DFT results

## indium (space group I-43d), biaxially strained by -3% in the (001) plane, cell otherwise fixed
PET-OMAD-S (machine-learned potential) results
elastic strain energy: 14.60 meV atom⁻¹
mean in-plane normal stress in the tension-positive convention: -3.284 GPa

## NiCo2Ti (space group P4/mmm), (100) in-plane biaxial strain of -1.6%
EAM (force field) results
elastic strain energy: 2.897 meV atom⁻¹
mean in-plane normal stress in the tension-positive convention: -2.455 GPa

## MoSnNb2S8, two-dimensional structure, +3.2% uniaxial strain along the shortest lattice vector
PET-OMat-S (machine-learned potential) results
elastic strain energy: 5.433 meV atom⁻¹
σ2D (uniaxial, tensile positive): 1.608 N/m

## TaNbN2 (space group P-6m2), -2% biaxial strain in the (0001) plane
PET-OMAD-S (machine-learned potential) results
elastic strain energy: 16.87 meV atom⁻¹
mean in-plane normal stress in the tension-positive convention: -13.60 GPa

## GeSiO4 (space group Cmmm), +1.5% shear strain between [010] and [100]
DFT-LDA results
elastic strain energy: 0.480 meV atom⁻¹
shear stress τ: 1.213 GPa

## ordered Ge0.1Si0.9 (space group R3m), biaxially strained by +3% in the (0001) plane, cell otherwise fixed
DFT-LDA results
remark: doubtful
elastic strain energy: 24.81 meV atom⁻¹

## WMoGeSi3 (space group Amm2), -0.75% uniaxial strain along [010]
CHGNet 0.3.0 (machine-learned potential) results
elastic strain energy: 0.278 meV atom⁻¹
σ (uniaxial, tension positive): -0.687 GPa

## AuTe2I (space group Pmma), biaxially strained by +2.4% in the (001) plane, cell otherwise fixed
r2SCAN meta-GGA results
elastic strain energy: 9.436 meV atom⁻¹
mean in-plane normal stress in the tension-positive convention: 1.853 GPa

## Bi2LaLiO7 (space group I-4m2), +5.4% [100]/[001] shear strain
PET-MAD-S 1.6 (machine-learned potential) results
elastic strain energy: 3.595 meV atom⁻¹
shear stress τ: 1.401 GPa

## Zn7S6Se (space group Imm2), (001) in-plane biaxial strain of -1%
MACE-MPA-0 (machine-learned potential) results
elastic strain energy: 0.994 meV atom⁻¹
mean in-plane normal stress in the tension-positive convention: -0.775 GPa

## CuSnPF (space group P4/mmm), +4.5% [001]/[100] shear strain
PET-MAD-S 1.6 (machine-learned potential) results
elastic strain energy: 2.047 meV atom⁻¹
shear stress τ: 0.849 GPa

## AlGa2P3 (space group P3m1), (0001) in-plane biaxial strain of +2.4%
GFN1-xTB (tight binding) results
elastic strain energy: 11.25 meV atom⁻¹
mean in-plane normal stress in the tension-positive convention: 3.304 GPa

## ordered AlP0.5As0.5 (space group P3m1), (0001) in-plane biaxial strain of +0.75%
r2SCAN meta-GGA results
elastic strain energy: 1.404 meV atom⁻¹
mean in-plane normal stress in the tension-positive convention: 1.368 GPa

## ordered In1.5Ga0.5O3 (space group R3), (0001) in-plane biaxial strain of -1.6%
MACE-MPA-0 (machine-learned potential) results
elastic strain energy: 6.352 meV atom⁻¹
mean in-plane normal stress in the tension-positive convention: -5.220 GPa

## antimony oxysulfide, two-dimensional structure, +4.8% in-plane uniaxial strain perpendicular to the shortest lattice vector, other dimensions fixed
DFT (PBEsol) results
elastic strain energy: 6.915 meV atom⁻¹
σ2D (uniaxial, tensile positive): 1.050 N/m

## Al2CuTi3 (space group P2/m), (001) in-plane biaxial strain of +1%
MACE-MPA-0 (machine-learned potential) results
elastic strain energy: 2.443 meV atom⁻¹
mean in-plane normal stress in the tension-positive convention: 2.467 GPa

## MoZrN2 (space group P-3m1), (0001) in-plane biaxial strain of +1.5%
SevenNet-0 (machine-learned potential) results
elastic strain energy: 6.556 meV atom⁻¹
mean in-plane normal stress in the tension-positive convention: 6.139 GPa

## CuAgMg (space group Imma), -2% [010] uniaxial strain
PET-OMAD-S (machine-learned potential) results
elastic strain energy: 2.168 meV atom⁻¹
σ (uniaxial, tension positive): -2.198 GPa

## 24R-ZnS (space group R3m), -1.5% biaxial strain in the (11-20) plane
Stillinger-Weber (force field) results
elastic strain energy: 2.934 meV atom⁻¹
mean in-plane normal stress in the tension-positive convention: -1.693 GPa

## ordered Sn0.5Ge2.5N4 (space group F-43m), -1.6% [001] uniaxial strain
DFT (PBE) results
elastic strain energy: 2.007 meV atom⁻¹
σ (uniaxial, tension positive): -3.426 GPa

## Al5CuNbTi (space group P4/mmm), (001) in-plane biaxial strain of -2%
PET-MAD-S 1.6 (machine-learned potential) results
elastic strain energy: 11.06 meV atom⁻¹
mean in-plane normal stress in the tension-positive convention: -6.110 GPa

## alpha-cobalt (space group P63/mmc), -1% [0001] uniaxial strain
MACE-MPA-0 (machine-learned potential) results
elastic strain energy: 1.210 meV atom⁻¹
σ (uniaxial, tension positive): -3.587 GPa

## graphane (CH) (space group P-3m1), +1.5% [11-20]/[1-100] shear strain
DFT-LDA results
elastic strain energy: 1.144 meV atom⁻¹
shear stress τ: 4.034 GPa

## Ge2STe (space group R3m), +1.5% biaxial strain in the (10-10) plane
DFT (PBEsol) results
elastic strain energy: 2.303 meV atom⁻¹
mean in-plane normal stress in the tension-positive convention: 1.199 GPa

## ordered Sn0.5Ge0.5O2 (space group Cmmm), biaxially strained by +2% in the (001) plane, cell otherwise fixed
rigid-ion Morse (force field) results
elastic strain energy: 14.26 meV atom⁻¹
mean in-plane normal stress in the tension-positive convention: 10.18 GPa

## ordered Ge0.375Si0.625 (space group P3m1), +2.25% [1-100]/[0001] shear strain
Tersoff (force field) results
elastic strain energy: 1.642 meV atom⁻¹
shear stress τ: 1.114 GPa

## Zr4Hf2C3N3 (space group C2/m), (100) in-plane biaxial strain of +1.2%
PET-OMAD-S (machine-learned potential) results
elastic strain energy: 5.109 meV atom⁻¹
mean in-plane normal stress in the tension-positive convention: 5.608 GPa

## SnSSe (space group P2/m), +1% uniaxial strain along [001]
MACE-MPA-0+D3(BJ) (machine-learned potential) results
elastic strain energy: 0.739 meV atom⁻¹
σ (uniaxial, tension positive): 0.987 GPa

## CdAs (space group Pbca), (001) in-plane biaxial strain of +0.8%
DFT (PBEsol) results
elastic strain energy: 0.758 meV atom⁻¹
mean in-plane normal stress in the tension-positive convention: 0.810 GPa

## InSc2Y2N5 (space group I4mm), (001) in-plane biaxial strain of -2%
MACE-MPA-0 (machine-learned potential) results
elastic strain energy: 11.29 meV atom⁻¹
mean in-plane normal stress in the tension-positive convention: -6.659 GPa

## Ni2Co2FeAl3 (space group I4mm), -0.8% [100] uniaxial strain
EAM (force field) results
elastic strain energy: 0.327 meV atom⁻¹
σ (uniaxial, tension positive): -1.045 GPa

## ordered PtGe0.5Si0.5 (space group Pmn21), biaxially strained by +1.5% in the (010) plane, cell otherwise fixed
PET-MAD-S 1.6 (machine-learned potential) results
elastic strain energy: 7.160 meV atom⁻¹
mean in-plane normal stress in the tension-positive convention: 4.708 GPa